Crystal, Space group, System, Functional, Remark, Result, experiment
PbSnGe2Te4, R3m, temperature: 300, Boltzmann equation in r2SCAN+rVV10, -, "average lattice thermal conductivity at 300 K from the Boltzmann transport equation with r2SCAN 1.03 W/m·K; lattice contribution to the thermal conductivity along the least conducting axis at 300 K, calculated by solving the BTE with the r²SCAN functional 0.77 W/m·K; max/min LTC anisotropy at 300 K (DFT-r2SCAN + BTE) 1.51; ⟨Γ/ω⟩ (phonon BTE, r2SCAN, 300 K) 3.88 %; off-diagonal share of the lattice thermal conductivity at 300 K from r2SCAN Boltzmann transport 22.60 %", -
Cs3VTe4, Pnma, temperature: 300, Boltzmann equation in r2SCAN+rVV10, -, "average lattice thermal conductivity at 300 K from the Boltzmann transport equation with r2SCAN 0.18 W/m·K; lattice contribution to the thermal conductivity along the least conducting axis at 300 K, calculated by solving the BTE with the r²SCAN functional 0.17 W/m·K; max/min LTC anisotropy at 300 K (DFT-r2SCAN + BTE) 1.18; average frequency-normalised phonon broadening at 300 K from r2SCAN including dispersion interactions 6.8 %; relative coherence contribution to the lattice thermal conductivity at 300 K (dispersion-corrected r2SCAN) 59 %", -
CuAsTe2, Pnma, temperature: 300, Boltzmann equation in r2SCAN+rVV10, -, "average lattice thermal conductivity at 300 K from the Boltzmann transport equation with r2SCAN 1.27 W/m·K; ⟨Γ/ω⟩ (phonon BTE, r2SCAN, 300 K) 3.08 %; off-diagonal share of the lattice thermal conductivity at 300 K from r2SCAN Boltzmann transport 9.54 %", -
CaPb4Se5, I4/m, temperature: 300, Boltzmann equation in r2SCAN+rVV10, -, "average lattice thermal conductivity at 300 K from the Boltzmann transport equation with r2SCAN 1.49 W/m·K; lattice contribution to the thermal conductivity along the least conducting axis at 300 K, calculated by solving the BTE with the r²SCAN functional 1.43 W/m·K; max/min LTC anisotropy at 300 K (DFT-r2SCAN + BTE) 1.12; ⟨Γ/ω⟩ (phonon BTE, r2SCAN, 300 K) 6.00 %; off-diagonal share of the lattice thermal conductivity at 300 K from r2SCAN Boltzmann transport 16.62 %", -
tetragonal thallium indium ditelluride, -, temperature: 300, Boltzmann equation in r2SCAN+rVV10, -, "average lattice thermal conductivity at 300 K from the Boltzmann transport equation with r2SCAN 0.54 W/m·K; lattice contribution to the thermal conductivity along the least conducting axis at 300 K, calculated by solving the BTE with the r²SCAN functional 0.31 W/m·K; max/min LTC anisotropy at 300 K (DFT-r2SCAN + BTE) 3.25; ⟨Γ/ω⟩ (phonon BTE, r2SCAN, 300 K) 6.00 %; off-diagonal share of the lattice thermal conductivity at 300 K from r2SCAN Boltzmann transport 11.41 %", thermal conductivity = 0.5 W/(m K) (TlSe type)
HZO (HfZrO4), Cmmm, "temperature: 300, grain: 20", Boltzmann equation in r2SCAN, -, "average lattice thermal conductivity at 300 K from the Boltzmann transport equation with r2SCAN 19.63 W/m·K; lattice contribution to the thermal conductivity along the least conducting axis at 300 K, calculated by solving the BTE with the r²SCAN functional 14.77 W/m·K; max/min LTC anisotropy at 300 K (DFT-r2SCAN + BTE) 1.86; ⟨Γ/ω⟩ (phonon BTE, r2SCAN, 300 K) 1.74 %; off-diagonal share of the lattice thermal conductivity at 300 K from r2SCAN Boltzmann transport 1.48 %; direction-averaged κL (r2SCAN, 300 K, 20 nm grains) 7.6 W/m·K", -
KAuAl2Te3Se, I4_1/acd, temperature: 300, Boltzmann equation in r2SCAN, -, "average lattice thermal conductivity at 300 K from the Boltzmann transport equation with r2SCAN 0.32 W/m·K; lattice contribution to the thermal conductivity along the least conducting axis at 300 K, calculated by solving the BTE with the r²SCAN functional 0.31 W/m·K; max/min LTC anisotropy at 300 K (DFT-r2SCAN + BTE) 1.08; average frequency-normalised phonon broadening at 300 K at the r2SCAN level 6.8 %; relative coherence contribution to the lattice thermal conductivity at 300 K (r2SCAN) 54 %", -
Ag3Au3Ta2Te8, R3m, temperature: 300, Boltzmann equation in r2SCAN+rVV10, -, "average lattice thermal conductivity at 300 K from the Boltzmann transport equation with r2SCAN 1.47 W/m·K; lattice contribution to the thermal conductivity along the least conducting axis at 300 K, calculated by solving the BTE with the r²SCAN functional 1.47 W/m·K; max/min LTC anisotropy at 300 K (DFT-r2SCAN + BTE) 1.00; ⟨Γ/ω⟩ (phonon BTE, r2SCAN, 300 K) 2.65 %; off-diagonal share of the lattice thermal conductivity at 300 K from r2SCAN Boltzmann transport 3.59 %", -
Lu6Cr3Th11O40, P-42m, temperature: 300, Boltzmann equation in r2SCAN, -, average lattice thermal conductivity at 300 K from the Boltzmann transport equation with r2SCAN 6.33 W/m·K; average frequency-normalised phonon broadening at 300 K at the r2SCAN level 2.6 %; off-diagonal share of the lattice thermal conductivity at 300 K from r2SCAN Boltzmann transport 16.75 %, -
MgBe2S3, Cmc2_1, temperature: 300, Boltzmann equation in r2SCAN+rVV10, -, "average lattice thermal conductivity at 300 K from the Boltzmann transport equation with r2SCAN 25.22 W/m·K; vdW-corrected r2SCAN phonon thermal conductivity κph in the direction of poorest heat conduction at 300 K 23.5 W/m·K; max/min LTC anisotropy at 300 K (DFT-r2SCAN + BTE) 1.13; ⟨Γ/ω⟩ (phonon BTE, r2SCAN, 300 K) 0.62 %; off-diagonal share of the lattice thermal conductivity at 300 K from r2SCAN Boltzmann transport 0.81 %", -
CsRb4GeAs3, Pnma, temperature: 300, Boltzmann equation in r2SCAN, -, "average lattice thermal conductivity at 300 K from the Boltzmann transport equation with r2SCAN 0.37 W/m·K; lattice contribution to the thermal conductivity along the least conducting axis at 300 K, calculated by solving the BTE with the r²SCAN functional 0.28 W/m·K; max/min LTC anisotropy at 300 K (DFT-r2SCAN + BTE) 1.71; average frequency-normalised phonon broadening at 300 K at the r2SCAN level 4.6 %; relative coherence contribution to the lattice thermal conductivity at 300 K (r2SCAN) 37 %", -
zinc silicate (Zn2SiO4), I-42d, temperature: 300, Boltzmann equation in r2SCAN, -, "average lattice thermal conductivity at 300 K from the Boltzmann transport equation with r2SCAN 10.53 W/m·K; lattice contribution to the thermal conductivity along the least conducting axis at 300 K, calculated by solving the BTE with the r²SCAN functional 10.25 W/m·K; max/min LTC anisotropy at 300 K (DFT-r2SCAN + BTE) 1.08; ⟨Γ/ω⟩ (phonon BTE, r2SCAN, 300 K) 1.31 %; off-diagonal share of the lattice thermal conductivity at 300 K from r2SCAN Boltzmann transport 2.49 %", -
Cu2Ga4Te7, C2, temperature: 300, Boltzmann equation in r2SCAN+rVV10, -, "average lattice thermal conductivity at 300 K from the Boltzmann transport equation with r2SCAN 6.17 W/m·K; lattice contribution to the thermal conductivity along the least conducting axis at 300 K, calculated by solving the BTE with the r²SCAN functional 5.71 W/m·K; max/min LTC anisotropy at 300 K (DFT-r2SCAN + BTE) 1.18; ⟨Γ/ω⟩ (phonon BTE, r2SCAN, 300 K) 0.91 %; off-diagonal share of the lattice thermal conductivity at 300 K from r2SCAN Boltzmann transport 1.36 %", -
BaCdPF, P4/nmm, temperature: 300, Boltzmann equation in r2SCAN, -, "average lattice thermal conductivity at 300 K from the Boltzmann transport equation with r2SCAN 4.29 W/m·K; lattice thermal conductivity along the least conductive direction at 300 K (r2SCAN) 2.86 W/m·K; κL,max/κL,min (r2SCAN, 300 K) 1.7; average frequency-normalised phonon broadening at 300 K at the r2SCAN level 2.1 %; off-diagonal share of the lattice thermal conductivity at 300 K from r2SCAN Boltzmann transport 3.19 %", -
NaLiGa6Sn2P8, P3m1, temperature: 300, Boltzmann equation in r2SCAN+rVV10, -, average lattice thermal conductivity at 300 K from the Boltzmann transport equation with r2SCAN 10.72 W/m·K; vdW-corrected r2SCAN phonon thermal conductivity κph in the direction of poorest heat conduction at 300 K 1.85 W/m·K; lattice thermal conductivity anisotropy κ_max/κ_min at 300 K (dispersion-corrected r2SCAN) 8.2; average frequency-normalised phonon broadening at 300 K from r2SCAN including dispersion interactions 1.4 %; off-diagonal share of the lattice thermal conductivity at 300 K from r2SCAN Boltzmann transport 1.12 %, -
ZnGeTeO6, P321, temperature: 300, Boltzmann equation in r2SCAN, -, "average lattice thermal conductivity at 300 K from the Boltzmann transport equation with r2SCAN 7.36 W/m·K; lattice thermal conductivity along the least conductive direction at 300 K (r2SCAN) 6.70 W/m·K; max/min LTC anisotropy at 300 K (DFT-r2SCAN + BTE) 1.15; ⟨Γ/ω⟩ (phonon BTE, r2SCAN, 300 K) 1.33 %; off-diagonal share of the lattice thermal conductivity at 300 K from r2SCAN Boltzmann transport 6.54 %", -
MnGeO4, Pmn2_1, -, Boltzmann equation in r2SCAN, without scattering by spins, average lattice thermal conductivity at 300 K from the Boltzmann transport equation with r2SCAN 37.28 W/m·K, -
silver gallium telluride (AgGaTe2), I-42d, temperature: 300, Boltzmann equation in r2SCAN+rVV10, -, "average lattice thermal conductivity at 300 K from the Boltzmann transport equation with r2SCAN 1.57 W/m·K; lattice contribution to the thermal conductivity along the least conducting axis at 300 K, calculated by solving the BTE with the r²SCAN functional 1.52 W/m·K; max/min LTC anisotropy at 300 K (DFT-r2SCAN + BTE) 1.05; ⟨Γ/ω⟩ (phonon BTE, r2SCAN, 300 K) 3.30 %; off-diagonal share of the lattice thermal conductivity at 300 K from r2SCAN Boltzmann transport 6.00 %", "thermal conductivity = 1 W/(m K) (chalcopyrite, 300 K)"
zircon lutetium orthovanadate, -, temperature: 300, Boltzmann equation in r2SCAN, -, "average lattice thermal conductivity at 300 K from the Boltzmann transport equation with r2SCAN 6.81 W/m·K; lattice thermal conductivity along the least conductive direction at 300 K (r2SCAN) 6.50 W/m·K; max/min LTC anisotropy at 300 K (DFT-r2SCAN + BTE) 1.16; ⟨Γ/ω⟩ (phonon BTE, r2SCAN, 300 K) 2.27 %; off-diagonal share of the lattice thermal conductivity at 300 K from r2SCAN Boltzmann transport 5.05 %", "thermal conductivity = 9.77 W/(m K) (zircon type, along c)"
Rb2ZnAlAs2I, I-4m2, temperature: 300, Boltzmann equation in r2SCAN, -, "average lattice thermal conductivity at 300 K from the Boltzmann transport equation with r2SCAN 1.51 W/m·K; lattice contribution to the thermal conductivity along the least conducting axis at 300 K, calculated by solving the BTE with the r²SCAN functional 0.61 W/m·K; max/min LTC anisotropy at 300 K (DFT-r2SCAN + BTE) 3.23; ⟨Γ/ω⟩ (phonon BTE, r2SCAN, 300 K) 2.32 %; off-diagonal share of the lattice thermal conductivity at 300 K from r2SCAN Boltzmann transport 7.09 %", -
Cd3ZnSe4, P-43m, temperature: 300, Boltzmann equation in r2SCAN+rVV10, -, "average lattice thermal conductivity at 300 K from the Boltzmann transport equation with r2SCAN 4.86 W/m·K; lattice contribution to the thermal conductivity along the least conducting axis at 300 K, calculated by solving the BTE with the r²SCAN functional 4.86 W/m·K; max/min LTC anisotropy at 300 K (DFT-r2SCAN + BTE) 1.00; average frequency-normalised phonon broadening at 300 K from r2SCAN including dispersion interactions 2.6 %; off-diagonal share of the lattice thermal conductivity at 300 K from r2SCAN Boltzmann transport 2.80 %", -
Pb4Sn2TaSbO13, P21, temperature: 300, Boltzmann equation in r2SCAN, -, "average lattice thermal conductivity at 300 K from the Boltzmann transport equation with r2SCAN 0.97 W/m·K; lattice contribution to the thermal conductivity along the least conducting axis at 300 K, calculated by solving the BTE with the r²SCAN functional 0.88 W/m·K; max/min LTC anisotropy at 300 K (DFT-r2SCAN + BTE) 1.16; average frequency-normalised phonon broadening at 300 K at the r2SCAN level 6.5 %; relative coherence contribution to the lattice thermal conductivity at 300 K (r2SCAN) 67 %", -
ZnAl2GeN4, P-42m, "temperature: 300, grain: 20", Boltzmann equation in r2SCAN, -, "average lattice thermal conductivity at 300 K from the Boltzmann transport equation with r2SCAN 87.52 W/m·K; lattice contribution to the thermal conductivity along the least conducting axis at 300 K, calculated by solving the BTE with the r²SCAN functional 75.62 W/m·K; max/min LTC anisotropy at 300 K (DFT-r2SCAN + BTE) 1.24; ⟨Γ/ω⟩ (phonon BTE, r2SCAN, 300 K) 0.38 %; off-diagonal share of the lattice thermal conductivity at 300 K from r2SCAN Boltzmann transport 0.17 %; direction-averaged κL (r2SCAN, 300 K, 20 nm grains) 12.4 W/m·K", -
Ga3Al5O12, P1, temperature: 300, Boltzmann equation in r2SCAN, -, "average lattice thermal conductivity at 300 K from the Boltzmann transport equation with r2SCAN 20.66 W/m·K; lattice thermal conductivity along the least conductive direction at 300 K (r2SCAN) 17.1 W/m·K; max/min LTC anisotropy at 300 K (DFT-r2SCAN + BTE) 1.45; ⟨Γ/ω⟩ (phonon BTE, r2SCAN, 300 K) 0.88 %; off-diagonal share of the lattice thermal conductivity at 300 K from r2SCAN Boltzmann transport 2.50 %", -
LuV(BO3)2, R-3, temperature: 300, Boltzmann equation in r2SCAN, without scattering by spins, average lattice thermal conductivity at 300 K from the Boltzmann transport equation with r2SCAN 9.64 W/m·K; lattice thermal conductivity along the least conductive direction at 300 K (r2SCAN) 8.70 W/m·K; max/min LTC anisotropy at 300 K (DFT-r2SCAN + BTE) 1.15, -
vanadyl sulfate (VO(SO4)), P2_1/c, temperature: 300, Boltzmann equation in r2SCAN, without scattering by spins, "average lattice thermal conductivity at 300 K from the Boltzmann transport equation with r2SCAN 7.13 W/m·K; lattice contribution to the thermal conductivity along the least conducting axis at 300 K, calculated by solving the BTE with the r²SCAN functional 3.38 W/m·K; max/min LTC anisotropy at 300 K (DFT-r2SCAN + BTE) 2.77", -
Cu2CoAlO4, P-3m1, temperature: 300, Boltzmann equation in r2SCAN, -, "average lattice thermal conductivity at 300 K from the Boltzmann transport equation with r2SCAN 77.51 W/m·K; lattice thermal conductivity along the least conductive direction at 300 K (r2SCAN) 73.6 W/m·K; max/min LTC anisotropy at 300 K (DFT-r2SCAN + BTE) 1.16; ⟨Γ/ω⟩ (phonon BTE, r2SCAN, 300 K) 1.31 %; off-diagonal share of the lattice thermal conductivity at 300 K from r2SCAN Boltzmann transport 0.24 %", -
aluminum monosulfide (AlS), P2/m, temperature: 300, Boltzmann equation in r2SCAN, -, "average lattice thermal conductivity at 300 K from the Boltzmann transport equation with r2SCAN 11.37 W/m·K; lattice thermal conductivity along the least conductive direction at 300 K (r2SCAN) 4.84 W/m·K; κL,max/κL,min (r2SCAN, 300 K) 4.2; average frequency-normalised phonon broadening at 300 K at the r2SCAN level 0.8 %; off-diagonal share of the lattice thermal conductivity at 300 K from r2SCAN Boltzmann transport 1.48 %", -
K3InSb2, Ibam, temperature: 300, Boltzmann equation in r2SCAN+rVV10, -, "average lattice thermal conductivity at 300 K from the Boltzmann transport equation with r2SCAN 0.64 W/m·K; lattice contribution to the thermal conductivity along the least conducting axis at 300 K, calculated by solving the BTE with the r²SCAN functional 0.50 W/m·K; max/min LTC anisotropy at 300 K (DFT-r2SCAN + BTE) 1.44; average frequency-normalised phonon broadening at 300 K from r2SCAN including dispersion interactions 4.4 %; relative coherence contribution to the lattice thermal conductivity at 300 K (dispersion-corrected r2SCAN) 20 %", -
KTlIn2TeSe3, C2, temperature: 300, Boltzmann equation in r2SCAN+rVV10, -, "average lattice thermal conductivity at 300 K from the Boltzmann transport equation with r2SCAN 0.50 W/m·K; lattice contribution to the thermal conductivity along the least conducting axis at 300 K, calculated by solving the BTE with the r²SCAN functional 0.27 W/m·K; max/min LTC anisotropy at 300 K (DFT-r2SCAN + BTE) 3.42; ⟨Γ/ω⟩ (phonon BTE, r2SCAN, 300 K) 5.40 %; off-diagonal share of the lattice thermal conductivity at 300 K from r2SCAN Boltzmann transport 19.00 %", -
delafossite AuAlO2, R-3m, temperature: 300, Boltzmann equation in r2SCAN, -, "average lattice thermal conductivity at 300 K from the Boltzmann transport equation with r2SCAN 38.76 W/m·K; lattice contribution to the thermal conductivity along the least conducting axis at 300 K, calculated by solving the BTE with the r²SCAN functional 35.51 W/m·K; max/min LTC anisotropy at 300 K (DFT-r2SCAN + BTE) 1.14; ⟨Γ/ω⟩ (phonon BTE, r2SCAN, 300 K) 0.79 %; off-diagonal share of the lattice thermal conductivity at 300 K from r2SCAN Boltzmann transport 0.39 %", -
RbAuO2, Pmmm, temperature: 300, Boltzmann equation in r2SCAN, -, "average lattice thermal conductivity at 300 K from the Boltzmann transport equation with r2SCAN 10.95 W/m·K; lattice thermal conductivity along the least conductive direction at 300 K (r2SCAN) 1.87 W/m·K; κL,max/κL,min (r2SCAN, 300 K) 15.1; average frequency-normalised phonon broadening at 300 K at the r2SCAN level 2.0 %; off-diagonal share of the lattice thermal conductivity at 300 K from r2SCAN Boltzmann transport 1.32 %", -